crystal  space group  system  functional  remark  result
amorphous Ga-Zn oxide (Ga:Zn = 2:1)  -  O atom (bonded to 2 Ga and 1 Zn at 1.88 to 2.03 Å), defect-free, quenched sample 3  r2SCAN with semicore states  such values missed their lab check; a learned potential made the glass  ¹⁷O quadrupole coupling constant (C_Q) 5.67 MHz
cubic In<sub>2</sub>O<sub>3</sub>  -  Hf<sub>In</sub>-F<sub>i</sub>, charge +1, spin 1/2, on the In site with 6 O at a mean 2.19 Å, about C1 symmetry, nucleus: O with 1 Hf at 2.15 Å and 3 In at 2.19 to 2.22 Å, 2.58 Å from the atom with the most spin  PBEsol on HSE06 geometries  a lower, rearranged state exists  isotropic ¹⁷O hyperfine constant A<sub>iso</sub> -3.34 MHz; axial component of the ¹⁷O hyperfine tensor, (A∥ − A<sub>iso</sub>)/2 -10.2 MHz; ¹⁷O NQCC -0.98 MHz; net unpaired spin inside the atomic Voronoi polyhedron 0.061 electrons
amorphous In-Ga oxide (In:Ga = 3:1)  -  O atom (bonded to 2 In and 1 Ga; to 3 In and 1 Ga without the defect; 3.56 Å from the defect) at an O vacancy holding two H (charge +2; as one H on metal and a hydroxyl; the missing O was bonded to 4 In; nearest metals In at 2.2 Å, In at 2.2 Å, In at 2.2 Å, In at 2.7 Å and In at 3.8 Å)  HSE06 on r2SCAN geometries  such values missed their lab check; a learned potential made the glass  ¹⁷O quadrupole coupling constant (C_Q) 3.17 MHz
4H-SiC  -  Re<sub>Si</sub>, 4H polytype, charge +1, spin 1, on the quasi-cubic site of Si, about C3v symmetry, nucleus: C with 4 Si at 1.88 Å, 4.82 Å from the atom with the most spin, mean of 3 alike  DD-PBE0 on HSE06 geometries  -  isotropic ¹³C hyperfine coupling constant 1.56 MHz; ¹³C anisotropic hyperfine parameter b (A∥ = a + 2b) 0.42 MHz; net unpaired spin inside the atomic Voronoi polyhedron 0.006 electrons
Ag adsorbed on free-standing single-layer InSe  -  -  r2SCAN+rVV10  not checked against measurements  neutral defect formation energy referenced to fcc Ag 2.23 eV
NiSi  Pnma  cadmium diffusion by exchange with a vacancy, Si-substitutional, in a pair with V_Si, axes chosen so that c > a > b  PBEsol on r2SCAN geometries  not checked against measurements; an upper bound; activation energies built on it missed their lab check  E<sub>m</sub> along [010] 1.56 eV; upper bound on the 3D migration barrier 1.90 eV; energy of the highest solute–vacancy exchange transition state above the lowest-energy solute–vacancy pair 0.33 eV
a-In–Ga–Zn–O with cation ratio In:Ga:Zn = 1:2:1  -  Ga atom (bonded to 4 O; 2.70 Å from the defect) at interstitial H (charge -1; as H on metal; nearest metals Ga at 1.6 Å, Ga at 2.7 Å, Zn at 2.7 Å, Zn at 3.0 Å and Zn at 3.3 Å)  LAK on r2SCAN geometries  such values missed their lab check; a learned potential made the glass; usually not the lowest form at this charge  nuclear quadrupole coupling constant C_Q of ⁷¹Ga 17.2 MHz
amorphous In-Ga-Zn oxide (In:Ga:Zn = 4:1:1)  -  In atom (bonded to 6 O; 3.87 Å from the defect) at interstitial H (charge -1; as H on metal; nearest metals In at 1.9 Å, In at 2.0 Å, In at 2.7 Å, In at 2.9 Å and In at 3.5 Å)  r²SCAN  such values missed their lab check, which had only other elements; a learned potential made the glass; usually not the lowest form at this charge  ¹¹⁵In quadrupolar coupling constant C_Q -210 MHz; quadrupole asymmetry parameter η 0.51
monoclinic HfO<sub>2</sub>  P2<sub>1</sub>/c  Si<sub>Hf</sub>-Sr<sub>Hf</sub>, charge -1, spin 1/2, about C1 symmetry, nucleus: Sr with 7 O at 2.27 to 2.61 Å, part of the defect, 4.41 Å from the atom with the most spin  HSE06  this charge is never the stable one  net unpaired spin inside the atomic Voronoi polyhedron 0.005 electrons; spin-up minus spin-down s occupation in the atom's PAW sphere 0.002 electrons; site-projected net spin of p character (PAW sphere) 0.002 electrons; d-projected spin magnetization within the atom's PAW sphere 0.002 electrons
SiHI<sub>2</sub>* dissociation to SiI<sub>2</sub>* and H* on Mo/Si-terminated t-MoSi<sub>2</sub>(110)  -  -  RPBE//rev-vdW-DF2  not checked against measurements  reaction energy for separately adsorbed reactants and products 0.33 eV
gas-phase proton-transfer reaction MoCl<sub>5</sub> + HBr → MoBrCl<sub>4</sub> + HCl  -  -  ωB97X-D3(BJ)  -  first reactant's reacting Mo–Cl bond length 2.28 angstrom; Mayer bond order in reactant 1 of the Mo–Cl bond involved in the reaction 1.13; Hirshfeld stockholder charge of the first reactant's molybdenum atom 0.65 e; r(H-Br) for the reacting bond of reactant 2 1.42 angstrom; Mayer's bond order for the reacting hydrogen-bromine bond in the second-listed reactant 0.99
C  Fd-3m  W on C's site, charge -1, 1 unpaired electron, no free-carrier scattering  HSE06 (partly with r2SCAN force constants) + T-matrix and Boltzmann transport  the same calculation in r2SCAN missed its lab check on dopants that give free carriers; leaves out scattering by the defect's spin or reorientation; rough, as its electronic state depends on the k-points; the force constants are rough  lattice thermal conductivity at 300 K for a defect concentration of 1 × 10¹⁷ cm⁻³ 2580 W/(m K); lattice thermal conductivity (LTC) with 1 × 10^18 defects/cm^3 at T = 300 K 2340 W/(m K); phonon contribution to the thermal conductivity at 300 K with 1 × 10¹⁹ defects per cm³ 1430 W/(m K); lattice contribution to the thermal conductivity at 300 K with 1 × 10²⁰ defects per cm³ 405 W/(m K)
diffusion of Ag along the Cu(111)–Ti(0001) coincidence boundary  -  domain matching at 4:3 surface unit cells, 30° twist, Ti carrying strains of -0.6% and -0.6%  RPBE  the same calculation in r2SCAN missed its lab check; an idealized interface; may depend on the cell's width  ΔE of the Ag interstitial or interstitialcy vs. the most stable Ag configuration there 1.47 eV
Si<sub>2</sub>N<sub>2</sub>O with an amorphous structure  -  reaction Si-N + CH3OH → Si-OCH3 + H-N of one molecule with one Si-N bond, mean value for 3 representative bonds  r2SCAN+rVV10  barely checked against measurements; a learned potential made the glass; probably about 0.2 eV too low, to judge by coupled cluster on molecules; at some sites the attacked bond doesn't fully break; at some sites it includes the molecule's move from another atom, where it may react more easily  transition-state energy above the molecule's lowest state beside the bond 1.97 eV
amorphous In-Ga-Zn oxide (In:Ga:Zn = 5:1:3)  -  In atom (neighbours O at 2.02, 2.09, 2.24 and 2.28 Å; nearest metal Zn at 3.17 Å; 1.91 Å from the defect) at an O vacancy with one H 2.3 Å away (charge 0; as H on metal; the missing O was bonded to 3 In and 1 Zn; the metals nearest to the vacant site are In at 1.9 Å, In at 2.0 Å, In at 2.7 Å, Zn at 2.7 Å and In at 3.4 Å)  HSE06 on r2SCAN geometries  not checked against measurements; a learned potential made the glass; the structure isn't a minimum in HSE06; this method's Ga and In couplings were 30 to 70% too small in two measured radicals; the isotropic part lacks core polarization; this form is never the stable one in HSE06  isotropic hyperfine parameter a for In-115 1304 MHz; ¹¹⁵In A-tensor principal value (smallest by absolute value) 1239 MHz; principal hyperfine parameter A<sub>ii</sub> of ¹¹⁵In (second largest in magnitude) 1244 MHz; ¹¹⁵In HFCC (largest-magnitude principal component) 1429 MHz
BP (F-43m) with Si on 1.56% of the B sites (6.7×10²⁰ cm⁻³)  -  periodic array of neutral dopants, at the undoped r2SCAN lattice, no spin-orbit coupling  HSE06 on r2SCAN geometries  not checked against measurements  cell volume times rms matrix element of the dopant potential between conduction states separated by 0.69 Å⁻¹ and lying 0.04 eV from the band edge 17 eV Å³
corundum (Al<sub>2</sub>O<sub>3</sub>)  -  F<sub>O</sub>-Mg<sub>Al</sub>, charge +1, spin 1/2, about C1 symmetry, nucleus: F with 2 Al at 1.88 to 2.06 Å and 1 Mg at 1.93 Å, part of the defect, 4.11 Å from the atom with the most spin  r2SCAN on HSE06 geometries  HSE06, which gave the structure, may spread the hole too far; in a test radical the isotropic part was over 25% off the all-electron value  isotropic ¹⁹F hyperfine coupling constant -0.67 MHz; anisotropic ¹⁹F hyperfine constant b (A∥ = a + 2b) 0.77 MHz
Si<sub>3</sub>N<sub>4</sub> on polar-face Al<sub>0.25</sub>Ga<sub>0.75</sub>N  -  Si atom (bonded to 4 N at 1.69 to 1.77 Å; 1.7 Å from the defect's centre; 4.3 Å into the amorphous Si3N4 from the interface at the N face (000-1) of Al0.25Ga0.75N) at an N dangling bond (backed by two Si) (charge 0; spin moment 1 μB; 3.4 Å into the amorphous Si3N4 from the interface at the N face (000-1) of Al0.25Ga0.75N) in a stack  HSE06 ΔSCF  atoms' shifts narrowly missed their lab check; one small model of the interface; the mean of any spin-split line; the frozen core made Si's shifts 12% too large in test molecules  ΔE<sub>B</sub>(Si 2p) relative to the same atom in the defect-free system -0.10 eV
Al(MeCp)(CH3)2 adsorbed on Al-terminated D023-ZrAl3(110)  -  -  detailed balance with unit sticking on rev-vdW-DF2  this method missed its lab check on binding energies; some starts fell apart, so it may be short-lived  log10(k<sub>des</sub>/s⁻¹) at 200 °C 3.2; log10(k<sub>des</sub>/s⁻¹) at 300 °C 6.0; log10(k<sub>des</sub>/s⁻¹) at 400 °C 7.9
aqueous-phase reaction of NH<sub>2</sub>O⁻ with the hydrogen-terminated Si10 cage that cleaves the SiHF-Si bond at an edge site representing the (100) surface  -  extra explicit waters: 3, etchant: 1 M, mechanism: associative, path: alternative to the lowest found  ωB97M-V/SMD//B3LYP-D4  this method missed its lab check; rough, as a constrained structure stands in for a saddle  activation free energy at 25 °C (largest rise from the reactants or any earlier minimum) 69.4 kJ mol⁻¹
Sn on Ti's site in amorphous Ti42C17N41  -  mean over sites  RPBE on r2SCAN geometries  not checked against measurements; a learned potential made the glass; some hops differ from the host atom's; sites were chosen for an easy hop of the host's atom  E<sub>b</sub>(solute–V_Ti), neighbouring pair, positive for attraction 0.44 eV
rhombohedral Bi2Se3  R-3m  interstitial N  r2SCAN+rVV10 with HSE06 band edges  a lower state may be missing; spin-orbit coupling matters here, and is left out; a charge may not be stable; this method missed its lab check  (+2/+1) defect level above the top of the valence band 0.24 eV; (+2/+1) defect level below the bottom of the conduction band 0.56 eV
N on O's site near the interface of amorphous Al2O3 on amorphous InGaZn4O7  -  0.8 Å into the amorphous Al2O3 from interface 1, at a site bonded to 2 Al + 1 Zn  HSE06  one site in one model; the glass itself may hold the carrier; this method missed its lab check; includes rebonding  offset ΔQ of the potential energy minima in the configuration coordinate diagram, +1/0 5.0 amu^½ Å
InP  -  O<sub>P</sub>-O<sub>P</sub>, charge 0, C2v symmetry, local vibrational mode: the 2nd highest of 5, shared by the defect's O and O  RPBE at r2SCAN's lattice  -  harmonic frequency calculated in the 64-atom host supercell with one k-point 372 cm-1
a-In–Ga–Zn–O with cation ratio In:Ga:Zn = 3:2:1  -  O atom (bonded to 2 In and 1 Ga; 2.74 Å from the defect) at an O vacancy holding one H (charge -1; as H on metal; the missing O was bonded to 1 In, 1 Ga and 2 Zn; nearest metals Ga at 1.8 Å, Zn at 1.8 Å, In at 2.4 Å, Zn at 2.4 Å and Ga at 2.6 Å)  r²SCAN  such values missed their lab check; a learned potential made the glass; it may ionize in a larger cell; metals trap two of the electrons, and in HSE06 such forms are almost never as stable as charge +1  ¹⁷O quadrupole coupling constant (C_Q) 4.42 MHz; quadrupole asymmetry parameter η 0.67
gas-phase dissociative electron attachment e⁻ + Si(GeH3)(NMe2)3 → Si(GeH3)(NMe2)2⁻ + NMe2  -  -  B2GP-PLYP-D3(BJ)//ωB97X-D3(BJ)  not checked against measurements  thermochemical threshold at 0 K 2.72 eV
ZrO<sub>2</sub>  P2<sub>1</sub>/c  baddeleyite structure, a < b < c, β = 99°, (110)[00-1] shear, all other stress components relaxed  r²SCAN  -  strain along the plane normal under 1.4% shear 0.0 %; strain along the plane normal under 3.5% shear -0.1 %; strain along the plane normal under 7% shear -0.1 %; strain along the plane normal under 8.8% shear -0.2 %; strain along the plane normal under 10.5% shear -0.1 %; strain along the plane normal under 11% shear -0.1 %
HfO<sub>2</sub>/SiO<sub>2</sub>/Si<sub>0.75</sub>Ge<sub>0.25</sub>(001) (channel strained to Si)  -  added Cl atom (bonded to 1 Si at 2.08 Å; 0.5 Å into the amorphous SiO2 from the Si0.75Ge0.25/SiO2 interface at the channel's lower face) at a Si dangling bond (backed by two Ge and one Si) with added Cl (charge 0; 0.1 Å into the Si0.75Ge0.25 from the Si0.75Ge0.25/SiO2 interface at the channel's lower face) in a stack  PBEsol ΔSCF on HSE06 geometries  atoms' shifts narrowly missed their lab check; one small model of the interface; the alloy is an ordered stand-in  chlorine 2p3/2 core-electron binding energy (ref. Si<sub>0.75</sub>Ge<sub>0.25</sub> VBM, single-line experimental calibration) 198.97 eV
conversion of surface-bound Ir(N,N′-dimethylacetamidinato)(CO)<sub>2</sub> into Ir(CH<sub>3</sub>NC(CH<sub>3</sub>)NCH<sub>2</sub>)(CO)<sub>2</sub>* and an adsorbed H atom on a (111) iridium surface with 11.2 coadsorbed Al atoms per nm²  -  1.61 nm² cell, Me-amd: N,N'-dimethylacetamidinate  harmonic transition-state theory on r2SCAN+rVV10//rev-vdW-DF2  the same calculation in rev-vdW-DF2 missed its lab check on clean surfaces' barriers; the barrier may be far too high, as the path may not begin at the reactant's lowest pose; the search may have missed a lower arrangement of the layer; only an estimate, as no saddle converged; may be too fast, as any rise to the separated fragments isn't counted  log10 of the reactive uptake coefficient per gas-surface collision at T = 300 °C 0.0
amorphous In-Ga-Zn oxide (In:Ga:Zn = 1:3:2)  -  O atom (neighbours Ga at 1.87 Å (which has 4 O), Ga at 1.88 Å (4 O), In at 2.16 Å (5 O); 2.72 Å from the defect) at an O vacancy (charge +2; the missing O was bonded to 2 In and 1 Ga; nearest metals In at 2.2 Å, Ga at 2.8 Å, In at 3.0 Å, Zn at 3.2 Å and Ga at 3.3 Å)  LAK ΔSCF on r2SCAN geometries  not checked against measurements; a learned potential made the glass; without the cell's charged background, about 0.2 eV higher per unit of positive charge  ΔBE(O 1s) relative to the O mean in the defect-free film 0.74 eV
diffusion of the pair of substitutional S and a vacancy on Ni sites along the coincidence interface of NiAl(110) with Ru(0001)  -  domain matching at 8:15 surface unit cells, 30° twist, Ru carrying strains of -0.2% and -2.2%  r²SCAN  this method missed its lab check; an idealized interface; a path might leave an antisite behind; may depend on the cell's width; a lower path may exist  E<sub>m</sub> along [1-10] 3.04 eV; lowest-direction migration energy relative to bulk 0.16 eV; migration barrier in the easiest direction minus the bulk's, plus the segregation energy -2.24 eV
HfZrO4  Pc  La on Hf's site next to interstitial H, polar orthorhombic phase, Hf and Zr in alternate (001) planes, charge -1, spin 1/2, about C1 symmetry, nucleus: H with 1 O at 1.02 Å, 1 Hf at 2.42 Å and 1 La at 2.46 Å, part of the defect, 2.63 Å from the atom with the most spin  DD-PBE0 on HSE06 geometries  this charge is never the stable one  ¹H isotropic hyperfine coupling constant 25.7 MHz; axial component b of the ¹H hyperfine tensor (with A∥ = a + 2b) 19.0 MHz; net unpaired spin inside the atomic Voronoi polyhedron 0.238 electrons